Relaxed structures from a DFT study of these cases:
- Nb in place of one Ir atom in the top plane of the stepped Ir(211) surface
- Nb in place of one Ir atom 0.7 Å below the stepped Ir(211) surface
- Nb in place of one Ir atom 2.2 Å below the stepped Ir(211) surface
- Nb in place of one Ir atom 4.6 Å below the stepped Ir(211) surface

They can include metastable forms, forms that only their symmetry keeps from distorting, and reference structures, such as a clean host or a free molecule. Many lattices were held, and may come from another functional. Learned potentials proposed many of the starting structures, and made any amorphous part.

A slab (55 Ir and 1 Nb atoms), relaxed in rev-vdW-DF2 with the first 16 atoms held:
56
Lattice="8.6346 0 0 -1.7269 8.4602 0 0 0 23.7" pbc="T T F"
Ir 4.317 1.762 5.5
Ir 6.044 3.878 5.5
Ir -0.864 5.993 5.5
Ir 0.864 8.108 5.5
Ir 6.908 1.41 6.288
Ir 0 3.525 6.288
Ir 1.727 5.64 6.288
Ir 3.454 7.755 6.288
Ir 0.864 1.058 7.076
Ir 2.59 3.173 7.076
Ir 4.317 5.288 7.076
Ir 6.044 7.403 7.076
Ir 3.454 0.705 7.865
Ir 5.181 2.82 7.865
Ir 6.908 4.935 7.865
Ir 0 7.05 7.865
Ir 6.059 0.334 8.625
Ir 7.79 2.45 8.621
Ir 0.884 4.567 8.621
Ir 2.611 6.687 8.625
Ir 1.737 2.107 9.436
Ir 3.467 4.221 9.432
Ir 5.189 6.338 9.436
Ir -1.715 8.449 9.432
Ir 4.327 1.755 10.208
Ir 6.049 3.874 10.2
Ir -0.859 5.988 10.199
Ir 0.873 8.099 10.207
Ir 6.922 1.413 10.957
Ir 0.01 3.517 10.981
Ir 1.727 5.625 10.957
Ir 3.459 7.751 10.984
Ir 0.864 1.052 11.8
Ir 2.596 3.174 11.8
Ir 4.317 5.29 11.794
Ir 6.042 7.402 11.793
Ir 3.456 0.703 12.55
Ir 5.177 2.826 12.539
Ir 6.919 4.926 12.526
Ir -0.006 7.053 12.539
Ir 7.783 2.45 13.309
Ir 0.884 4.574 13.309
Ir 6.052 0.322 13.381
Ir 2.622 6.696 13.381
Ir 1.742 2.104 14.21
Ir 3.454 4.253 14.198
Ir 5.184 6.343 14.228
Ir 6.886 8.456 14.198
Ir 6.028 3.885 14.85
Ir -0.874 6.007 14.85
Ir 4.306 1.744 14.862
Ir 0.879 8.124 14.862
Ir 6.865 1.509 15.587
Ir -0.063 3.577 15.575
Ir 1.621 5.663 15.587
Nb 3.477 7.736 15.653

A slab (55 Ir and 1 Nb atoms), relaxed in rev-vdW-DF2 with the first 16 atoms held:
56
Lattice="8.6346 0 0 -1.7269 8.4602 0 0 0 23.7" pbc="T T F"
Ir 4.317 1.762 5.5
Ir 6.044 3.878 5.5
Ir -0.864 5.993 5.5
Ir 0.864 8.108 5.5
Ir 6.908 1.41 6.288
Ir 0 3.525 6.288
Ir 1.727 5.64 6.288
Ir 3.454 7.755 6.288
Ir 0.864 1.058 7.076
Ir 2.59 3.173 7.076
Ir 4.317 5.288 7.076
Ir 6.044 7.403 7.076
Ir 3.454 0.705 7.865
Ir 5.181 2.82 7.865
Ir 6.908 4.935 7.865
Ir 0 7.05 7.865
Ir 6.06 0.34 8.628
Ir 7.791 2.447 8.625
Ir 0.885 4.565 8.629
Ir 2.615 6.682 8.625
Ir 1.741 2.105 9.435
Ir 3.466 4.218 9.436
Ir 5.188 6.339 9.428
Ir -1.719 8.454 9.428
Ir 4.323 1.758 10.216
Ir 6.061 3.881 10.179
Ir -0.856 5.986 10.199
Ir 0.864 8.09 10.179
Ir 6.908 1.402 10.986
Ir 0.002 3.516 10.984
Ir 1.736 5.64 10.984
Ir 3.461 7.757 10.986
Ir 0.864 1.054 11.789
Ir 2.596 3.168 11.802
Ir 4.32 5.287 11.789
Ir 6.066 7.385 11.773
Ir 6.899 4.933 12.527
Ir 0 7.059 12.527
Ir 3.458 0.72 12.595
Ir 5.167 2.813 12.595
Ir 6.061 0.339 13.347
Ir 7.768 2.448 13.337
Ir 0.886 4.564 13.33
Ir 2.609 6.705 13.338
Ir 1.722 2.118 14.179
Ir 3.449 4.234 14.179
Ir 5.21 6.329 14.169
Ir -1.705 8.435 14.169
Nb 4.342 1.743 14.946
Ir 6.082 3.892 14.876
Ir -0.865 5.994 14.871
Ir 0.857 8.068 14.876
Ir 6.87 1.461 15.605
Ir -0.045 3.586 15.59
Ir 1.659 5.672 15.591
Ir 3.397 7.783 15.605

A slab (55 Ir and 1 Nb atoms), relaxed in rev-vdW-DF2 with the first 16 atoms held:
56
Lattice="8.6346 0 0 -1.7269 8.4602 0 0 0 23.7" pbc="T T F"
Ir 4.317 1.762 5.5
Ir 6.044 3.878 5.5
Ir -0.864 5.993 5.5
Ir 0.864 8.108 5.5
Ir 6.908 1.41 6.288
Ir 0 3.525 6.288
Ir 1.727 5.64 6.288
Ir 3.454 7.755 6.288
Ir 0.864 1.058 7.076
Ir 2.59 3.173 7.076
Ir 4.317 5.288 7.076
Ir 6.044 7.403 7.076
Ir 3.454 0.705 7.865
Ir 5.181 2.82 7.865
Ir 6.908 4.935 7.865
Ir 0 7.05 7.865
Ir 6.064 0.336 8.63
Ir 7.795 2.454 8.603
Ir 0.884 4.566 8.631
Ir 2.608 6.677 8.603
Ir 1.738 2.102 9.437
Ir 3.469 4.222 9.437
Ir 5.196 6.337 9.434
Ir -1.716 8.447 9.434
Ir 4.332 1.75 10.211
Ir 6.052 3.87 10.21
Ir -0.838 5.972 10.192
Ir 0.872 8.101 10.21
Ir 6.915 1.406 10.982
Ir 0.009 3.516 10.988
Ir 1.737 5.633 10.988
Ir 3.459 7.748 10.982
Ir 0.84 1.054 11.79
Ir 2.595 3.169 11.798
Ir 4.315 5.311 11.79
Ir 6.042 7.404 11.809
Ir 6.901 4.938 12.542
Ir -0.005 7.056 12.542
Ir 3.457 0.707 12.552
Ir 5.179 2.816 12.552
Ir 7.789 2.437 13.337
Ir 0.885 4.564 13.332
Ir 2.623 6.686 13.337
Nb 6.047 0.35 13.411
Ir 1.73 2.091 14.191
Ir 3.478 4.232 14.19
Ir 5.203 6.317 14.191
Ir -1.695 8.443 14.192
Ir -0.86 5.99 14.848
Ir 4.308 1.77 14.907
Ir 6.054 3.836 14.882
Ir 0.906 8.106 14.883
Ir 6.848 1.451 15.615
Ir -0.041 3.582 15.573
Ir 1.663 5.669 15.572
Ir 3.402 7.805 15.615

A slab (55 Ir and 1 Nb atoms), relaxed in rev-vdW-DF2 with the first 16 atoms held:
56
Lattice="8.6346 0 0 -1.7269 8.4602 0 0 0 23.7" pbc="T T F"
Ir 4.317 1.762 5.5
Ir 6.044 3.878 5.5
Ir -0.864 5.993 5.5
Ir 0.864 8.108 5.5
Ir 6.908 1.41 6.288
Ir 0 3.525 6.288
Ir 1.727 5.64 6.288
Ir 3.454 7.755 6.288
Ir 0.864 1.058 7.076
Ir 2.59 3.173 7.076
Ir 4.317 5.288 7.076
Ir 6.044 7.403 7.076
Ir 3.454 0.705 7.865
Ir 5.181 2.82 7.865
Ir 6.908 4.935 7.865
Ir 0 7.05 7.865
Ir 6.061 0.338 8.624
Ir 7.789 2.454 8.624
Ir 0.883 4.573 8.64
Ir 2.604 6.68 8.64
Ir 1.729 2.129 9.432
Ir 3.461 4.224 9.439
Ir 5.167 6.34 9.432
Ir -1.72 8.454 9.443
Ir 4.32 1.755 10.21
Ir 6.051 3.876 10.21
Ir -0.859 5.987 10.211
Ir 0.869 8.104 10.211
Ir 6.912 1.406 10.995
Ir 0.003 3.515 10.991
Nb 1.723 5.643 10.993
Ir 3.464 7.754 10.99
Ir 0.868 1.053 11.807
Ir 2.593 3.174 11.8
Ir 4.317 5.284 11.8
Ir 6.049 7.399 11.807
Ir 5.174 2.826 12.545
Ir 3.454 0.686 12.559
Ir 6.927 4.939 12.559
Ir -0.002 7.052 12.553
Ir 6.069 0.33 13.345
Ir 7.798 2.449 13.344
Ir 0.896 4.566 13.346
Ir 2.613 6.67 13.346
Ir 1.738 2.105 14.215
Ir 3.459 4.227 14.216
Ir 5.194 6.336 14.215
Ir -1.724 8.458 14.247
Ir 4.312 1.766 14.863
Ir 6.041 3.883 14.864
Ir -0.859 5.993 14.885
Ir 0.866 8.106 14.885
Ir 6.838 1.468 15.595
Ir -0.085 3.553 15.61
Ir 1.667 5.69 15.599
Ir 3.41 7.834 15.611
